DFT results

[r2SCAN+SOC] tetragonal WSi2 in I4/mmm (remark: not checked against measurements): square of the intraband plasma energy along the a axis = 6.55 eV², (ħω_p,c)² = 8.02 eV²
[PBEsol (partly with r2SCAN force constants) + T-matrix and Boltzmann transport] zinc-blende GaAs, O interstitial defect, charge -2, no free-carrier scattering, 1e20 defects/cm³ (remark: the same calculation in r2SCAN missed its lab check on dopants that give free carriers; the defect's scattering is probably a little low): κL (300 K, boundary MFP 20 nm) = 4.36 W/m·K, κL (300 K, boundary MFP 100 nm) = 7.93 W/m·K, κL (300 K, boundary MFP 1000 nm) = 13.7 W/m·K
[r2SCAN ΔSCF] InGaZnO4 in P2/m, Si on Ga's site next to a vacancy of O, Ga and Zn ordered in rows, charge +1, on the O site with 2 Ga at 1.88 to 2.15 Å and 2 Zn at 1.97 Å, atom: Ga with 4 O at 1.93 to 2.49 Å, 1.6 Å from the defect (remark: such values missed their lab check, which had only other elements): Ga 2p core-level shift relative to the perfect crystal = -0.01 eV, initial-state contribution to the Ga 2p core-level shift relative to the perfect crystal = 0.54 eV, core-hole screening component of the gallium 2p XPS chemical shift vs. the defect-free crystal = -0.55 eV
[ωB97M-V/SMD//B3LYP-D4] first transition state in the aqueous oxidation of the Si-Si bond of SiH2(OH)-Si(GeH3)3 (a cluster model of SiGe) by HO2⁻, 3 further explicit waters, etchant at 1 mol/L, multistep oxidation; at this point: Si-O forms: Wiberg bond index (WBI) for the Si-Si bond to the departing group = 0.91, IAO-derived charge of the silicon center = 0.92 e, IAO charge on the leaving Si = -0.08 e, Wiberg bond index (WBI) for the incipient Si–O bond = 0.22